Computed values

Q: What does r2SCAN+rVV10 give for RuH$_2$Cl$_6$ (C2/c, no. 15)?
A: The calculated bandgap is 0.27 eV.

Task: estimate the r²SCAN result for NiAuGe$_2$ (P-3m1, no. 164).
Answer: bulk modulus B 128 GPa

Q: What does r2SCAN+rVV10 give for Sn-119 Moessbauer spectrometry of SnVCl$_6$ (P-31c, no. 163)?
A: The Sn IS vs. CaSnO$_3$ or SnO$_2$ is 1.13 mm/s, the nuclear quadrupole splitting of Sn is -0.10 mm/s, the V$_{zz}$(Sn) is 1.25 ×10²¹ V/m² and the electric field gradient asymmetry η at the tin nucleus is 0.15.

Task: estimate the r²SCAN result for ordered Zr$_{0.25}$Ti$_{0.75}$Ir (P4/mmm, no. 123).
Answer: electronic density of states N(E$_F$) with SO coupling 0.51 per eV per atom and E$_{coh}$ (SOC) 6.56 eV/atom

Q: What does r2SCAN+rVV10 give for C$_{26}$H$_{34}$I$_2$N$_6$Ni (P-1, no. 2)?
A: The V$_{zz}$(Ni) is -11.4 ×10²¹ V/m², the electric field gradient asymmetry η at the nickel nucleus is 0.92, the Ni quadrupolar coupling constant C$_Q$ (absolute value) is 44.8 MHz, the Ni NQR frequency ν$_{NQR}$ (highest line) is 25.3 MHz, the V$_{zz}$(I) is 49.8 ×10²¹ V/m² and the electric field gradient asymmetry η at the iodine nucleus is 0.25.

Q: What does r²SCAN give for SrMnHfN$_3$ (P2$_1$/m, no. 11)?
A: The maximum integrated spin magnetization within an atomic sphere is 2.54 μ_B.

Task: estimate the r2SCAN+rVV10 result for Cs$_2$Be$_2$S$_3$ (C2/c, no. 15).
Answer: conduction-band effective mass 1.20 mₑ

Q: What does r²SCAN give for HfPt$_2$Au (Pmmn, no. 59)?
A: The Bader volume averaged over Hf sites is 11.8 Å³, the Bader volume averaged over Pt sites is 18.7 Å³ and the Bader volume averaged over Au sites is 17.7 Å³.

Task: estimate the r²SCAN result for ScPd$_6$Sb$_2$ (C2/m, no. 12).
Answer: bulk modulus B 139 GPa

Q: What does r²SCAN give for TaNbAu (P2$_1$/m, no. 11)?
A: The ρλ figure of merit along the worst transport axis is 22.9 ×10⁻¹⁶ Ω m².

Q: What does r²SCAN give for Sr$_4$Al$_5$Ge$_6$ (Cmc2$_1$, no. 36)?
A: The average Sr Bader charge is 1.35 e, the average Al Bader charge is 1.27 e and the average Ge Bader charge is -1.96 e.

Task: estimate the r²SCAN result for Ru$_2$Al$_9$ (P2$_1$/c, no. 14).
Answer: N(E$_F$) 0.38 per eV per atom

Task: estimate the r2SCAN shifted to the HSE06 gap + spin-orbit coupling result for NaSbI$_4$ (C2/m, no. 12).
Answer: long-wavelength index of refraction 2.56, ion-clamped dielectric constant 6.56, n at 589 nm 3.07, birefringence Δn at long wavelengths 0.118, birefringence value (Δn) at λ = 589 nm 0.374 and E$_{onset}$ (direct absorption, α = 1/μm) 1.90 eV

Task: estimate the r²SCAN result for Ca$_2$Au$_2$ZnIn$_3$ (Cm, no. 8).
Answer: calculated energy gap including spin-orbit interaction 0.00 eV

Q: What does r²SCAN give for La$_3$NiAu$_3$ (Imm2, no. 44)?
A: The spectral extent of optical hyperbolicity is 0.00 eV and the mean imaginary part of the interband dielectric function from 800 to 2500 nm is 41.

Task: estimate the r2SCAN+rVV10 result for C$_{18}$H$_{20}$N$_4$NiO$_6$ (P-1, no. 2).
Answer: conduction-band effective mass 10.00 mₑ